First-principles data

Crystal, System, Theory, Remark, Difference between the polarities in the two interfaces' mean electron barrier (polarized up minus down) [eV], Energy difference between the polarities (polarized up minus down) [J/m²]
"W/o-ZrO2/W stack in short circuit ((001)-oriented Pca2_1 film, (110)-oriented metal)", "8 cation planes thick, bcc W strained to fit the film, abrupt single-domain model, polarization counted from cubic fluorite, with 1/2 O removed and 1/2 F added for each outermost cation at its top interface", LDA on r2SCAN+rVV10 geometries, not checked against measurements, -0.09, -0.10